Calculated properties

r²SCAN predicts that the Au-Ag-Co-Sn compound Au₇AgCoSn₃ [Imm2, orthorhombic] (remark: doubtful) has a total magnetic moment per atom of 0.16 μ_B/atom.

PBEsol gives the Tb-Pt-Bi compound TbPtBi [F4̄3m, cubic] (on the lattice of TbPtSb) a total magnetic moment per atom of 1.99 μ_B/atom.

LDA predicts that the sodium iron fluoride NaFeF₃ [Cmcm, orthorhombic] (+2% uniaxial strain along [010], other dimensions held) has a total magnetic moment per atom of 0.80 μ_B/atom.

PBEsol predicts that the Ti-Co-Pt-Al compound TiCo₂PtAl₂ [Amm2, orthorhombic] (on the lattice of TiCo2NiAl2) has a total magnetic moment per atom of 0.05 μ_B/atom.

LDA+U gives Au₂Co₂TeO₆ [C2/m, monoclinic] a total magnetic moment per atom of 0.54 μ_B/atom.

LDA predicts that the plutonium selenide PuSe₂ [P4/nmm, tetragonal] (+0.5% biaxial strain in the (001) plane) has a total magnetic moment per atom of 1.64 μ_B/atom.

PBEsol gives the aluminum chromium nickel carbide AlCrNi₂C [P4/mmm, tetragonal] a total magnetic moment per atom of 0.13 μ_B/atom.

r²SCAN gives the Mn-Pt-Cu compound MnPt₄Cu₃ [Pmmm, orthorhombic] a total magnetic moment per atom of 0.56 μ_B/atom.